Computed values

r²SCAN gives Mg20Ag3Lu6Li3S32 (space group R32) a calculated density of 4.08 g/cm3, a decomposition energy (negative if stable) of 22 meV per atom and a cohesive energy per atom of 4.32 eV per atom.

r²SCAN gives the (31-1) surface of Lu2Sc2SiBiTe2 (space group C2/m) a surface energy σ of 0.57 J/m^2.

HSE gives Al2CuSi2As5 (space group C2) a lattice thermal conductivity κ_a at 300 K (Boltzmann transport, HSE06 hybrid functional) of 23.34 W/(m·K), a lattice thermal conductivity along the b axis at 300 K from the Boltzmann transport equation with HSE06 of 23.47 W/(m·K), a lattice thermal cond. κ_latt ∥ c (T = 300 K, HSE06, Boltzmann eq.) of 23.75 W/(m·K), a thermal-conductivity-weighted median phonon mean free path at 300 K from HSE06 BTE calculations of 376.1 nm, a mean phonon thermal conductivity κ_ph at 300 K for isotopically pure material (Boltzmann transport, HSE06) of 23.78 W/(m·K) and a Γ_4ph/Γ_total of heat-carrying modes (300 K, BTE, HSE06) of 10.4 %.

r²SCAN+rVV10 predicts that Cd4ZnS5 (space group I-4) has a calculated VBM–CBM gap of 1.68 eV.

r²SCAN predicts that Th3P4-type La3S4 has a ρ_ph(300 K) along the best-conducting direction (r2SCAN) of 359.55 micro-ohm cm, a resistivity anisotropy ρ_max/ρ_min (r2SCAN) of 1.00, a r2SCAN electron-phonon resistivity at 77 K in the Ziman approximation of 67.98 micro-ohm cm, a temperature coefficient of resistivity (TCR) due to electron-phonon scattering at 300 K, calculated with r2SCAN of 0.352 % per K, a τ_Drude (300 K, r2SCAN) of 3.1 fs and an unscreened plasma frequency ω_p from the r²SCAN functional of 2.10 eV.

GGA-PBEsol gives SnGa2MoTa8 (space group Cccm) a cell volume per atom of 17.1 Å³ per atom.

r²SCAN gives GaFe3AsTe3 (space group P-3m1) (remark: the magnetic order is undecided) a largest site-resolved magnetic moment of 2.91 μ_B, a magnetization of 0.45 T, a magnitude of the spin polarization at the Fermi level of 21 % and an energy of the lowest non-ferromagnetic order relative to the ferromagnetic state of 0.0 meV per magnetic atom.

r²SCAN gives Ta7Ti (space group R-3m) a compression modulus of 185 GPa.

r²SCAN predicts that the (11-23) surface of Zn2SiS2 (space group R3m) (remark: may be polar) has a surface energy σ of 0.79 J/m^2.

r²SCAN gives IrRe7 (space group Pmma) a cell volume per atom of 14.6 Å³ per atom.

r²SCAN predicts that strontium metavanadate (SrV2O6) (space group C2/m) has a ΔH_f of -2.79 eV per atom.

Ziman's formula (on r²SCAN's electron-phonon coupling, with PBEsol's spin-orbit correction) predicts that Hf2CN (space group R-3m) (spin-orbit: if heavy) has a temperature coefficient of the phonon-limited resistivity at 300 K (r2SCAN, with any spin-orbit correction) of 0.457 % per K.

HSE predicts that IrSc2O6 (space group P42/mnm) has a calculated VBM–CBM gap of 1.52 eV.

r²SCAN+rVV10 predicts that In4SeS3 (space group Pmn21) has a magnetic moment per atom of 0.00 μ_B/atom.

r²SCAN gives SrCs2SiSe4 (space group P21/c) a G-modulus of 10 GPa and an elastic modulus of 26 GPa.

Boltzmann equation in r²SCAN+rVV10 gives GaGeAsTe (space group R3m) (temperature: 300) an average lattice thermal conductivity at 300 K from the Boltzmann transport equation with r2SCAN of 17.07 W/(m·K), a minimum over directions of the lattice thermal conductivity κ_l at 300 K from r2SCAN Boltzmann transport of 2.27 W/(m·K), a ratio of κ_L in the most conductive direction to that in the least conductive at 300 K (Boltzmann transport, r²SCAN) of 10.77, an average phonon linewidth-to-frequency ratio at 300 K from the Boltzmann transport equation with r2SCAN of 0.60 % and a Wigner coherence term as a fraction of the total lattice thermal conductivity at 300 K (r2SCAN, Boltzmann transport) of 0.15 %.

r²SCAN predicts that the (110) surface of Tc2VTa (space group Fm-3m) has a workfunction of 4.67 eV.

r²SCAN gives the (100) surface of SnZnK2 (space group Cmcm) a surface energy σ of 0.23 J/m^2.

AMSET (on HSE06's bands) gives Te4Se (space group P3121) (wavelength: 1000, thickness: 600, diameter: 5, bias: 1.2, gap: HSE06, bands: hse06) an electron mobility in the photodiode of 1046.2 cm2/V·s and a hole drift mobility in the photodiode of 362.2 cm2/V·s.

BSE on r²SCAN predicts that WK2OF6 (space group Cm) has a linear dichroism in O K-edge XAS of 7.70 Mb and an energy of the first O K-edge peak below the conduction band minimum (BSE) of 5.7 eV.

Boltzmann equation in r²SCAN predicts that copper aluminum telluride (CuAlTe2) (space group I-42d) (temperature: 300) has a directionally averaged lattice contribution to the thermal conductivity at 300 K (DFT, r2SCAN) of 9.8 W/(m·K), a minimum over directions of the lattice thermal conductivity κ_l at 300 K from r2SCAN Boltzmann transport of 9.71 W/(m·K), a ratio of κ_L in the most conductive direction to that in the least conductive at 300 K (Boltzmann transport, r²SCAN) of 1.01, an average phonon linewidth-to-frequency ratio at 300 K from the Boltzmann transport equation with r2SCAN of 1.04 % and a Wigner coherence term as a fraction of the total lattice thermal conductivity at 300 K (r2SCAN, Boltzmann transport) of 1.14 %. As measured, it has a thermal conductivity of 0.032 W/(cm K) (chalcopyrite).

r²SCAN+DMFT at 600 K with no U on the anions gives WVAlO6 (space group P42nm) (double counting: following, bands: r2scan, kelvin: 600, wavelength: 633) a reflectivity at 633 nm (DMFT) of 18 %, an α_DMFT(λ = 633 nm) of 3.9 per μm, an optical absorption edge of the insulator at α = 5 μm⁻¹ from dynamical mean-field theory of 2.3 eV and a DMFT solar absorptance of a 200 nm film of 45 %.

GGA-PBEsol predicts that Sc5Hf2N7 (space group Immm) has a calculated density of 7.22 g/cm3, a decomposition energy (negative if stable) of 0 meV per atom and a density of states at the Fermi level of 0.16 per eV per atom.

DD-r²SCANH predicts that sodium trisulfide (Na2S3) (space group C2) has a calculated VBM–CBM gap of 2.97 eV.